Calculations on Au7Li (#229) with DFT-r2SCAN yield an enthalpy of formation of -0.13 eV/atom.

With the free ion's multiplets, we obtain for LuUCN (P4/mmm) an effective paramagnetic moment μ_eff of the isolated f-electron ion at room temperature of 3.7 μ_B.

Calculations on BiAuCsAs (#20) with DFT-HSE06 yield a theoretical smallest direct gap of 0.57 eV.

Calculations on Nb3Cs2O5F7 (#15) with r2SCAN+rVV10 yield an enthalpy of formation of -3.23 eV/atom.

Calculations on OsThCl (#164) with r2SCAN+rVV10 yield a density of 9.64 g/cm³, a formation energy with respect to competing phases of 57 meV per atom, an atomization energy per atom of 6.62 eV/atom and a DOS(EF) of 0.56 per eV per atom.

With DFT-PBE, we obtain for VCoB3 (Cmcm) a bulk modulus B0 of 292 GPa.

Calculations on Fe2CsAs2 (#139) with DFT-r2SCAN yield a density of 5.39 g/cm³ and an atomization energy per atom of 3.56 eV/atom.

With DFT-r2SCAN, we obtain for BiNiLu (#186) a magnetic moment of 0.00 Bohr magnetons per atom.

Calculations on FeAgRb2Cl6 (#12) with r2SCAN+U+rVV10 yield a magnetic moment of 0.00 Bohr magnetons per atom.

With DFT-r2SCAN, we obtain for Ba3Lu4O9 (R32) an enthalpy of formation of -3.46 eV/atom.

With r2SCAN+rVV10, we obtain for LiH6AsO6 (#146) an enthalpy of formation of -1.31 eV/atom.

With DFT-r2SCAN, we obtain for Cs2LiRuO4 (Cmc21) an enthalpy of formation of -1.53 eV/atom.